Calculated properties

H/Si(001)-(2×1), H-covered everywhere but the reaction site, reaction H2S(g) → SH* + H* (dissociative adsorption) at the two atoms of one dimer (bare Si and bare Si), 2.36 nm² surface cell
functional: HSE06-D3(BJ)//r2SCAN+rVV10 with a CCSD(T) cluster correction
remark: not checked against measurements
adsorption energy before reaction (negative if bound): -0.65 eV
reaction energy (from the separated reactants to the product): -2.71 eV

SiO2 (amorphous, free surface OH: 1.4 nm⁻²), etch step (*O)3SiF + HF(g) → (*O)2SiF2 + *OH (HF breaking the Si-O back bond), at the Si atom initially bonded to one F (1.58 Å) and three O (1.63, 1.63, 1.65 Å), 1.65 Å bond cleaved, 1.45 nm² surface cell
functional: HSE06-D3(BJ)//r2SCAN+rVV10
remark: not checked against measurements; one patch of a glass that a learned potential made; one site of one small amorphous model; the surface is metastable, as it has a lower form
adsorption energy before reaction (negative if bound): -0.57 eV